Computed values

compound & case & method & remark & length of the new Hf-O bond in the product [Å] \\
\hline
a-HfO2 (6.7 OH/nm²) & reaction O-H* + Hf(MeCp)2Me(OMe) → O-Hf(MeCp)2(OMe)* + CH4 (Hf(MeCp)2Me(OMe) = methoxo(methyl)bis(methylcyclopentadienyl)hafnium), 1.19 nm² supercell & r²SCAN+rVV10 & one patch of a glass that a learned potential made & 1.94 \\